Rb3NbO8 in I-42m (-1.5% biaxial strain in the (100) plane) was studied in HSE06@PBE, where its calculated band gap equals 5.20 eV.

Measurements on PtS2 (P-3m1) find a density of 7.66 g/cm³ (298 K) and a = 3.54, c = 5.02 Å (CdI2 type (C6)). Within PBE+D3(BJ), platinum disulfide (PtS$_{2}$) in P$\bar{3}$m1 is found to have a mass density of 8.315 g/cc, an average nearest-neighbour interatomic distance of 2.392 Å, a unit-cell edge length a of 3.580 Å, a lattice constant c of 4.665 Å and an average nearest-neighbor distance at the 3-coordinate S site of 2.392 Å.

Within PBE, FeNi$_{2}$TeO$_{6}$ in R3 (biaxially strained by -1% in the (0001) plane) (remark: not the ground state) is found to have a unit-cell edge length a of 5.177 Å, a lattice constant c of 14.06 Å, a mass density of 6.057 g/cc, an average nearest-neighbour interatomic distance of 2.002 Å, a minimum first-shell coordination distance d$_{min}$ of Fe of 1.973 Å and a longest Fe–neighbour distance in the first coordination sphere of 2.216 Å.

Within PET-OMat-S+D3(BJ) (machine-learned potential), thortveitite-type scandium disilicate (biaxially strained by +1% in the (001) plane) is found to have a ΔE vs. the undeformed cell of 1.644 meV/atom and a mean in-plane stress (negative in compression) of 2.232 GPa.

AuInS$_{3}$ in C2/c was studied in HSE06@PBE, where its calculated smallest direct gap equals 1.336 eV.

Within PBE, SrZrFe$_{4}$ in F$\bar{4}$3m (4 GPa) is found to have a cell volume per atom of 15.6 Å3/atom.

Within PBEsol, ordered Al$_{0.5}$Ga$_{0.5}$N in P4/mmm (uniaxial [110] strain of +1%) is found to have a cell volume per atom of 8.9 Å3/atom.

Within HSE06@PBE, ordered Mg$_{0.75}$Zn$_{0.25}$O in Pm$\bar{3}$m is found to have a calculated band gap of 4.21 eV.